Calculated properties

Formula & Space group & Case & Functional & Surface energy σ [J/m²] \\
\hline
rhombohedral SZO (SrZrO$_3$) & R$\bar{3}$c & (11$\bar{2}$0) slab & r2SCAN & 1.3 \\
Zr3O & Cmc21 & (131) surface & PBEsol & 1.8 \\
La2TiO5 & Cmc21 & (311) surface & r2SCAN & 0.8 \\
orthorhombic MnFe$_2$ & Cmcm & (131) slab & r2SCAN & 1.8 \\